First-principles data

Q: What does RPBE give for interstitial C at the 1/2⟨111⟩ edge dislocation in Fe [Im-3m] (Burgers vector 1/2⟨111⟩, line along ⟨112⟩, glide plane (110), one defect per 7.0 Å of line) (remark: functionals differ widely in iron)?
A: The Hirshfeld magnetic moment of C in the bulk is 0.09 μB.